Calculated properties

a-InGaZnO4 (cooling rate 3 K/ps), H atom (neighbours In at 1.76 Å (which has 5 O), Zn at 2.22 Å (5 O); nearest O at 2.57 and 2.79 Å) at an O vacancy holding two H (charge 0; as two H on metals; the missing O was bonded to 2 In and 2 Zn; nearest metals In at 2.0 Å, Zn at 2.0 Å, Zn at 2.2 Å, In at 2.7 Å and Ga at 3.3 Å); DFT-r2SCAN (remark: such values missed their lab check, which had only other elements; a learned potential made the glass); ²H quadrupole coupling C_Q (eQV_zz/h): 0.058 MHz; EFG tensor asymmetry: 0.15
amorphous InGaO_x (In/Ga = 1/2), H atom (neighbours Ga at 1.62 Å (which has 3 O), Ga at 1.79 Å (4 O); nearest O at 2.60 and 2.60 Å) at an O vacancy holding one H (charge -1; as H on metal; the missing O was bonded to 1 In and 3 Ga; nearest metals Ga at 1.4 Å, Ga at 2.0 Å, Ga at 2.3 Å, In at 3.1 Å and Ga at 3.3 Å); LAK on r²SCAN geometries (remark: such values missed their lab check, which had only other elements; a learned potential made the glass; metals trap two of the electrons, and in HSE06 such forms are almost never as stable as charge +1); ²H quadrupole coupling C_Q (eQV_zz/h): 0.097 MHz; EFG tensor asymmetry: 0.10
amorphous GaZnO_x (Ga/Zn = 1/2), H atom (of a hydroxyl; nearest O at 1.008 and 1.58 Å; its O has Ga at 1.91 Å (which has 4 O), Zn at 1.96 Å (3 O), Zn at 2.18 Å (5 O)) at an O vacancy holding two H (charge +2; as one H on metal and a hydroxyl; the missing O was bonded to 1 Ga and 3 Zn; nearest metals Zn at 1.7 Å, Zn at 2.0 Å, Zn at 2.9 Å, Ga at 3.0 Å and Zn at 3.1 Å); LAK on r²SCAN geometries (remark: such values missed their lab check, which had only other elements; a learned potential made the glass; includes a lasting rearrangement of the glass); ²H quadrupole coupling C_Q (eQV_zz/h): 0.173 MHz; EFG tensor asymmetry: 0.07
amorphous InGaO_x (In/Ga = 2/1), H atom (neighbours Ga at 1.74 Å (which has 3 O), In at 2.08 Å (5 O), In at 2.34 Å (5 O); nearest O at 2.61 and 2.75 Å) at an O vacancy holding two H (charge +2; as one H on metal and a hydroxyl; the missing O was bonded to 2 In and 1 Ga; nearest metals Ga at 1.9 Å, In at 2.2 Å, In at 2.2 Å, In at 3.4 Å and In at 3.7 Å); HSE06 on r²SCAN geometries (remark: such values missed their lab check, which had only other elements; a learned potential made the glass); ²H quadrupole coupling C_Q (eQV_zz/h): 0.047 MHz; EFG tensor asymmetry: 0.47
amorphous In-Zn oxide (In:Zn = 2:1), H atom (of a hydroxyl; nearest O at 0.969 and 2.39 Å; its O has Zn at 2.00 Å (which has 4 O), In at 2.32 Å (6 O), In at 2.46 Å (6 O); H at 2.18 Å) at an O vacancy holding two H (charge +2; as one H on metal and a hydroxyl; the missing O was bonded to 1 In and 2 Zn; nearest metals Zn at 1.7 Å, In at 2.1 Å, Zn at 2.5 Å, In at 3.4 Å and In at 3.5 Å); DFT-r2SCAN (remark: such values missed their lab check, which had only other elements; a learned potential made the glass); ²H quadrupole coupling C_Q (eQV_zz/h): 0.293 MHz; EFG tensor asymmetry: 0.03
amorphous oxide with a metal composition of In:Ga:Zn = 1:1:2, H atom (neighbours Zn at 1.60 Å (which has 3 O), Zn at 1.91 Å (5 O); nearest O at 2.60 and 2.63 Å) at interstitial H (charge -1; as H on metal; nearest metals Zn at 1.6 Å, Zn at 1.9 Å, Ga at 2.5 Å, Zn at 2.6 Å and Ga at 3.0 Å); LAK on r²SCAN geometries (remark: such values missed their lab check, which had only other elements; a learned potential made the glass; usually not the lowest form at this charge); ²H quadrupole coupling C_Q (eQV_zz/h): 0.059 MHz; EFG tensor asymmetry: 0.39
amorphous GaZnO_x (Ga/Zn = 1/1), H atom (neighbours Ga at 1.59 Å (which has 2 O), Ga at 1.86 Å (4 O); nearest O at 2.41 and 2.47 Å) at an O vacancy with one H 2.4 Å away (charge -1; as H on metal; the missing O was bonded to 1 Ga and 2 Zn; the metals nearest to the vacant site are Ga at 1.4 Å, Zn at 1.6 Å, Zn at 1.7 Å, Ga at 3.3 Å and Ga at 3.4 Å); DFT-r2SCAN (remark: such values missed their lab check, which had only other elements; a learned potential made the glass; metals trap two of the electrons); ²H quadrupole coupling C_Q (eQV_zz/h): 0.078 MHz; EFG tensor asymmetry: 0.30
amorphous In-Zn oxide (In:Zn = 5:1), H atom (of a hydroxyl; nearest O at 0.968 and 2.11 Å; its O has In at 2.13 Å (which has 6 O), In at 2.29 Å (5 O), In at 2.36 Å (6 O)) at interstitial H (charge +1; as a hydroxyl; nearest metals In at 2.5 Å, In at 2.6 Å, In at 2.7 Å, In at 2.8 Å and In at 3.2 Å); LAK on r²SCAN geometries (remark: such values missed their lab check, which had only other elements; a learned potential made the glass); ²H quadrupole coupling C_Q (eQV_zz/h): 0.292 MHz; EFG tensor asymmetry: 0.04
amorphous InZnO_x (In/Zn = 1/5), H atom (of a hydroxyl; nearest O at 0.997 and 1.73 Å; its O has Zn at 1.99 Å (which has 4 O), Zn at 2.15 Å (4 O), Zn at 2.18 Å (5 O)) at interstitial H (charge +1; as a hydroxyl; nearest metals Zn at 2.2 Å, Zn at 2.4 Å, Zn at 2.6 Å, Zn at 2.7 Å and In at 2.8 Å); LAK on r²SCAN geometries (remark: such values missed their lab check, which had only other elements; a learned potential made the glass); ²H quadrupole coupling C_Q (eQV_zz/h): 0.202 MHz; EFG tensor asymmetry: 0.04
amorphous InGaO_x (In/Ga = 1/5), H atom (neighbours Ga at 1.54 Å (which has 3 O), Ga at 2.02 Å (3 O); nearest O at 2.39 and 2.56 Å) at an O vacancy holding one H (charge -1; as H on metal; the missing O was bonded to 1 In and 2 Ga; nearest metals Ga at 1.6 Å, Ga at 2.0 Å, In at 2.2 Å, Ga at 3.3 Å and Ga at 3.3 Å); DFT-r2SCAN (remark: such values missed their lab check, which had only other elements; a learned potential made the glass; metals trap two of the electrons, and in HSE06 such forms are almost never as stable as charge +1); ²H quadrupole coupling C_Q (eQV_zz/h): 0.097 MHz; EFG tensor asymmetry: 0.04
In2O3 (amorphous), H atom (neighbours In at 2.05 Å (which has 4 O), In at 2.08 Å (5 O), In at 2.44 Å (5 O); nearest O at 2.56 and 2.65 Å) at interstitial H (charge -1; as H on metal; nearest metals In at 2.0 Å, In at 2.1 Å, In at 2.4 Å, In at 2.8 Å and In at 3.3 Å); DFT-r2SCAN (remark: such values missed their lab check, which had only other elements; a learned potential made the glass; usually not the lowest form at this charge); ²H quadrupole coupling C_Q (eQV_zz/h): -0.023 MHz; EFG tensor asymmetry: 0.58
amorphous InGaO_x (In/Ga = 3/1), H atom (of a hydroxyl; nearest O at 0.991 and 1.74 Å; its O has In at 2.14 Å (which has 6 O), In at 2.16 Å (5 O)) at interstitial H (charge -1; as a hydroxyl; nearest metals Ga at 2.4 Å, In at 2.4 Å, In at 2.5 Å, In at 2.7 Å and In at 3.5 Å); DFT-r2SCAN (remark: such values missed their lab check, which had only other elements; a learned potential made the glass; metals trap two of the electrons, and in HSE06 such forms are almost never as stable as charge +1; includes a lasting rearrangement of the glass); ²H quadrupole coupling C_Q (eQV_zz/h): 0.214 MHz; EFG tensor asymmetry: 0.09
amorphous oxide with a metal composition of In:Ga:Zn = 1:2:1, H atom (of a hydroxyl; nearest O at 0.989 and 1.75 Å; its O has Ga at 1.84 Å (which has 4 O), Zn at 2.11 Å (5 O)) at an O vacancy holding two H (charge +2; as one H on metal and a hydroxyl; the missing O was bonded to 2 Ga and 1 Zn; nearest metals Ga at 1.7 Å, Zn at 2.1 Å, Ga at 2.9 Å, Ga at 3.1 Å and Zn at 3.3 Å); DFT-r2SCAN (remark: such values missed their lab check, which had only other elements; a learned potential made the glass; includes a lasting rearrangement of the glass); ²H quadrupole coupling C_Q (eQV_zz/h): 0.219 MHz; EFG tensor asymmetry: 0.12
amorphous GaZnO_x (Ga/Zn = 5/1), H atom (of a hydroxyl; nearest O at 1.007 and 1.56 Å; its O has Ga at 1.89 Å (which has 4 O), Zn at 2.02 Å (4 O), Zn at 2.20 Å (5 O)) at interstitial H (charge +1; as a hydroxyl; nearest metals Ga at 2.4 Å, Zn at 2.5 Å, Zn at 2.5 Å, Ga at 2.6 Å and Ga at 2.8 Å); HSE06 on r²SCAN geometries (remark: such values missed their lab check, which had only other elements; a learned potential made the glass); ²H quadrupole coupling C_Q (eQV_zz/h): 0.173 MHz; EFG tensor asymmetry: 0.04